First-principles data

Hg2Cd3O4(OH)Cl (C2/m) was studied in G₀W₀@r²SCAN (with r²SCAN's spin-orbit coupling added), where its theoretical minimum direct band gap (G0W0+SOC) equals 2.71 eV and its theoretical direct QP gap minus fundamental QP gap (G_0W_0, SOC included) equals 0.03 eV.

B3 beryllium sulfide was studied in G₀W₀@r²SCAN, where its theoretical minimum direct band gap (G0W0+SOC) equals 7.59 eV and its theoretical direct QP gap minus fundamental QP gap (G_0W_0, SOC included) equals 2.70 eV.

monoclinic Bi$_{2}$Ge$_{2}$O$_{7}$ (#12) was studied in G₀W₀@r²SCAN (with r²SCAN's spin-orbit coupling added), where its theoretical minimum direct band gap (G0W0+SOC) equals 3.33 eV and its theoretical direct QP gap minus fundamental QP gap (G_0W_0, SOC included) equals 0.00 eV.

Within G₀W₀@r²SCAN (with r²SCAN's spin-orbit coupling added), Na3Sr2NbO6 (Fddd) is found to have a theoretical minimum direct band gap (G0W0+SOC) of 6.09 eV and a theoretical direct QP gap minus fundamental QP gap (G_0W_0, SOC included) of 0.11 eV.

rhombohedral Ca$_{6}$Zn$_{2}$As$_{2}$Se$_{5}$ (#166) was studied in G₀W₀@r²SCAN (with r²SCAN's spin-orbit coupling added), where its theoretical minimum direct band gap (G0W0+SOC) equals 1.78 eV and its theoretical direct QP gap minus fundamental QP gap (G_0W_0, SOC included) equals 0.00 eV.

Within G₀W₀@r²SCAN (with r²SCAN's spin-orbit coupling added), monoclinic BiSbO$_{2}$S (#11) is found to have a theoretical minimum direct band gap (G0W0+SOC) of 2.01 eV and a theoretical direct QP gap minus fundamental QP gap (G_0W_0, SOC included) of 0.00 eV.

Within G₀W₀@r²SCAN (with r²SCAN's spin-orbit coupling added), rhombohedral strontium hexafluorogermanate (SrGeF$_{6}$) (#148) is found to have a theoretical minimum direct band gap (G0W0+SOC) of 10.98 eV and a theoretical direct QP gap minus fundamental QP gap (G_0W_0, SOC included) of 0.00 eV.

Within G₀W₀@r²SCAN (with r²SCAN's spin-orbit coupling added), Zn4InAlAs2Se4 (C2) is found to have a theoretical minimum direct band gap (G0W0+SOC) of 2.12 eV and a theoretical direct QP gap minus fundamental QP gap (G_0W_0, SOC included) of 0.00 eV.

Within G₀W₀@r²SCAN (with r²SCAN's spin-orbit coupling added), trigonal Ca$_{2}$Bi$_{2}$O$_{7}$ (#152) is found to have a theoretical minimum direct band gap (G0W0+SOC) of 2.02 eV and a theoretical direct QP gap minus fundamental QP gap (G_0W_0, SOC included) of 0.00 eV.

trigonal Hg$_{3}$(BF$_{4}$)AsTe (#156) was studied in G₀W₀@r²SCAN (with r²SCAN's spin-orbit coupling added), where its theoretical minimum direct band gap (G0W0+SOC) equals 3.76 eV and its theoretical direct QP gap minus fundamental QP gap (G_0W_0, SOC included) equals 0.24 eV.

Within G₀W₀@r²SCAN (with r²SCAN's spin-orbit coupling added), trigonal Mg$_{5}$Sn$_{2}$Se$_{3}$I$_{8}$ (#164) is found to have a theoretical minimum direct band gap (G0W0+SOC) of 1.37 eV and a theoretical direct QP gap minus fundamental QP gap (G_0W_0, SOC included) of 0.00 eV.

orthorhombic BaBeHF$_{3}$ (#62) was studied in G₀W₀@r²SCAN (with r²SCAN's spin-orbit coupling added), where its theoretical minimum direct band gap (G0W0+SOC) equals 9.72 eV and its theoretical direct QP gap minus fundamental QP gap (G_0W_0, SOC included) equals 0.06 eV.

Within G₀W₀@r²SCAN (with r²SCAN's spin-orbit coupling added), rhombohedral Cs$_{2}$Sr$_{2}$Te$_{3}$ (#166) is found to have a theoretical minimum direct band gap (G0W0+SOC) of 2.90 eV and a theoretical direct QP gap minus fundamental QP gap (G_0W_0, SOC included) of 0.06 eV.

Within G₀W₀@r²SCAN (with r²SCAN's spin-orbit coupling added), Sn3SiO5 (Cc) is found to have a theoretical minimum direct band gap (G0W0+SOC) of 2.77 eV and a theoretical direct QP gap minus fundamental QP gap (G_0W_0, SOC included) of 0.00 eV.

Within G₀W₀@r²SCAN (with r²SCAN's spin-orbit coupling added), tetragonal ordered Hg$_{0.25}$Cd$_{0.75}$Te (#121) is found to have a theoretical minimum direct band gap (G0W0+SOC) of 1.02 eV and a theoretical direct QP gap minus fundamental QP gap (G_0W_0, SOC included) of 0.00 eV.

CaY2HfSe6 (Fdd2) was studied in G₀W₀@r²SCAN (with r²SCAN's spin-orbit coupling added), where its theoretical minimum direct band gap (G0W0+SOC) equals 2.32 eV and its theoretical direct QP gap minus fundamental QP gap (G_0W_0, SOC included) equals 0.00 eV.

triclinic Zn$_{4}$Be$_{3}$H$_{4}$Te$_{5}$ (#1) was studied in G₀W₀@r²SCAN (with r²SCAN's spin-orbit coupling added), where its theoretical minimum direct band gap (G0W0+SOC) equals 2.96 eV.

Within G₀W₀@r²SCAN (with r²SCAN's spin-orbit coupling added), rhombohedral Mg$_{4}$Zn$_{2}$As$_{2}$Te$_{3}$ (#166) is found to have a theoretical minimum direct band gap (G0W0+SOC) of 1.69 eV and a theoretical direct QP gap minus fundamental QP gap (G_0W_0, SOC included) of 0.35 eV.

K3SbO (P3m1) was studied in G₀W₀@r²SCAN (with r²SCAN's spin-orbit coupling added), where its theoretical minimum direct band gap (G0W0+SOC) equals 1.79 eV and its theoretical direct QP gap minus fundamental QP gap (G_0W_0, SOC included) equals 0.00 eV.

Within G₀W₀@r²SCAN (with r²SCAN's spin-orbit coupling added), trigonal Y$_{2}$Sn$_{2}$Se$_{5}$ (#164) is found to have a theoretical minimum direct band gap (G0W0+SOC) of 1.07 eV and a theoretical direct QP gap minus fundamental QP gap (G_0W_0, SOC included) of 0.00 eV.

Within G₀W₀@r²SCAN (with r²SCAN's spin-orbit coupling added), monoclinic Na$_{2}$BiSbSe$_{4}$ (#10) is found to have a theoretical minimum direct band gap (G0W0+SOC) of 1.42 eV and a theoretical direct QP gap minus fundamental QP gap (G_0W_0, SOC included) of 0.17 eV.

tetragonal lithium aluminate (LiAlO$_{2}$) (#122) was studied in G₀W₀@r²SCAN, where its theoretical minimum direct band gap (G0W0+SOC) equals 8.76 eV and its theoretical direct QP gap minus fundamental QP gap (G_0W_0, SOC included) equals 0.18 eV.

Within G₀W₀@r²SCAN (with r²SCAN's spin-orbit coupling added), hexagonal cadmium hydroxychloride (Cd(OH)Cl) (#186) is found to have a theoretical minimum direct band gap (G0W0+SOC) of 4.92 eV and a theoretical direct QP gap minus fundamental QP gap (G_0W_0, SOC included) of 0.00 eV.

Within G₀W₀@r²SCAN, AlSi3C3N (P3m1) is found to have a theoretical minimum direct band gap (G0W0+SOC) of 4.68 eV and a theoretical direct QP gap minus fundamental QP gap (G_0W_0, SOC included) of 1.24 eV.

orthorhombic LiZn$_{2}$BO$_{4}$ (#31) was studied in G₀W₀@r²SCAN (with r²SCAN's spin-orbit coupling added), where its theoretical minimum direct band gap (G0W0+SOC) equals 5.89 eV and its theoretical direct QP gap minus fundamental QP gap (G_0W_0, SOC included) equals 0.15 eV.

orthorhombic Na$_{2}$AgAuO$_{2}$ (#69) was studied in G₀W₀@r²SCAN (with r²SCAN's spin-orbit coupling added), where its theoretical minimum direct band gap (G0W0+SOC) equals 2.93 eV and its theoretical direct QP gap minus fundamental QP gap (G_0W_0, SOC included) equals 0.17 eV.

rhombohedral Ca$_{2}$Be$_{2}$As$_{2}$S (#166) was studied in G₀W₀@r²SCAN (with r²SCAN's spin-orbit coupling added), where its theoretical minimum direct band gap (G0W0+SOC) equals 3.24 eV and its theoretical direct QP gap minus fundamental QP gap (G_0W_0, SOC included) equals 1.34 eV.

rhombohedral thallium arsenic selenide (Tl$_{3}$AsSe$_{3}$) (#160) was studied in G₀W₀@r²SCAN (with r²SCAN's spin-orbit coupling added), where its theoretical minimum direct band gap (G0W0+SOC) equals 1.25 eV and its theoretical direct QP gap minus fundamental QP gap (G_0W_0, SOC included) equals 0.00 eV.

ilmenite-type cadmium metagermanate was studied in G₀W₀@r²SCAN (with r²SCAN's spin-orbit coupling added), where its theoretical minimum direct band gap (G0W0+SOC) equals 3.91 eV and its theoretical direct QP gap minus fundamental QP gap (G_0W_0, SOC included) equals 0.17 eV.

rhombohedral Sr$_{3}$GeN$_{3}$ (#148) was studied in G₀W₀@r²SCAN (with r²SCAN's spin-orbit coupling added), where its theoretical minimum direct band gap (G0W0+SOC) equals 1.23 eV and its theoretical direct QP gap minus fundamental QP gap (G_0W_0, SOC included) equals 0.29 eV.

Within G₀W₀@r²SCAN (with r²SCAN's spin-orbit coupling added), orthorhombic Cs$_{3}$CaH$_{5}$ (#71) is found to have a theoretical minimum direct band gap (G0W0+SOC) of 4.88 eV and a theoretical direct QP gap minus fundamental QP gap (G_0W_0, SOC included) of 0.00 eV.

rhombohedral scandium oxyhydroxide (ScO(OH)) (#166) was studied in G₀W₀@r²SCAN, where its theoretical minimum direct band gap (G0W0+SOC) equals 7.00 eV and its theoretical direct QP gap minus fundamental QP gap (G_0W_0, SOC included) equals 0.11 eV.